Q: What does optB88-vdW//rev-vdW-DF2 give for PF₃-precovered Rh(111) (3.0 PF₃ per nm²) with adsorbed O₂ (A = 1.01 nm²) (remark: the same calculation in rev-vdW-DF2 missed its lab check on clean surfaces)?
A: The adsorbate binding energy (negative = attractive) is -1.74 eV.

Task: estimate the r2SCAN+rVV10//rev-vdW-DF2 result for CH₃OH on acac-precovered Mo(321) (1.8 acac/nm²) (1.67 nm² cell, acac: acetylacetonate) (remark: the same calculation in rev-vdW-DF2 missed its lab check on clean surfaces; the layer has a lower arrangement that the search missed).
Answer: adsorbate binding energy (negative = attractive) -1.24 eV

Task: estimate the RPBE//rev-vdW-DF2 result for CH3 adsorbed on Ru(10-15) precovered with 0.6 cymene per nm² (1.69 nm² cell, cymene: p-cymene) (remark: the same calculation in rev-vdW-DF2 missed its lab check on clean surfaces; the search may have missed a lower arrangement of the layer).
Answer: adsorbate binding energy (negative = attractive) -2.00 eV